DFT results

When barium trisulfide (P-421m) is calculated with GGA-PBEsol, the lowest optical phonon frequency at Γ (imaginary shown as negative) is 77.28 cm^-1, the average κL at 300 K is 1.857 W/m-K, the phonon thermal conductivity κph in the plane normal to c at 300 K is 1.837 W/m-K, the lattice thermal conductivity in the c direction at 300 K is 1.897 W/m-K and the average lattice thermal conductivity of the isotopically pure crystal at 300 K is 1.863 W/m-K.
When Na2SrPbCl6 (R3) is calculated with r²SCAN, the atomic volume is 28.6 A^3/atom.
When PdGa2 (I4/mcm) is calculated with HSE12s (remark: without LO-TO splitting), the highest Γ-point phonon frequency is 243 cm^-1.
We ran MACE-MPA-0 (machine-learned potential) on La2Au4Zn3Cd (C222) and found that its bulk modulus is 72 GPa.
When NaBrCl2 (R-3m) is calculated with GGA-PBEsol, the density ρ is 2.817 g/cm3, the avg. NN distance rNN is 2.601 Å, the cell length a is 5.534 Å and the mean bond length between the Na site and its 8 nearest neighbours is 3.272 Å.
We ran r²SCAN on Ga6N2P3As (P3m1) (+1% biaxial strain in the (0001) plane) and found that its mean density of states in a window of roughly ±0.4 eV centred on EF is 0.047 states/eV per atom, its total energy per atom referenced to zero strain is 2.313 meV atom⁻¹ and its average in-plane stress (σxx + σyy)/2 (tensile > 0) is 2.067 GPa.
When BaSrMgB2O6 (Cm) is calculated with GGA-PBEsol (remark: doubtful), the hole effective mass mh* harmonically averaged over directions is 1.353 m_e.
When HfNb3P4 (Pm-3m) is calculated with GGA-PBEsol (remark: without LO-TO splitting), the highest Γ-point phonon frequency is 373 cm^-1.
We ran r²SCAN on Ba3InO (Pm-3m) and found that its VRH Poisson's ratio is 0.303, its polycrystalline longitudinal sound velocity is 3.227 km/s, its transverse elastic wave velocity in the polycrystal is 1.714 km/s and its Debye characteristic temperature from elastic data is 177.2 K.
When Rb4ClBr3 (Pm-3m) is calculated with optB88-vdW, the lowest optical phonon frequency at Γ (imaginary shown as negative) is 28.74 cm^-1.
We ran GAM on Pd5AgS (P4/mmm) (on the lattice of Pd5AgSe) (remark: doubtful) and found that its mean density of states in a window of roughly ±0.2 eV centred on EF is 0.593 states/eV per atom.
When CoPdNi4 (Cmmm) (+1.5% biaxial strain in the (001) plane) is calculated with r²SCAN (remark: without LO-TO splitting), the highest Γ-point phonon frequency is 273 cm^-1.